## silicon carbide (SiC) (No. 186), double Shockley-type stacking fault (DSSF) with Zhdanov notation (5,1) on (0001), 6H polytype, Zhdanov numbers counted towards the Si face, repeated every 45 Å
TASK on r²SCAN geometries results
remark: not checked against measurements; a shift away from the gap comes only from the repetition
computed BGN: 0.369 eV
VBM shift relative to the perfect crystal: -0.007 eV
conduction band offset relative to the perfect crystal (positive upward): -0.376 eV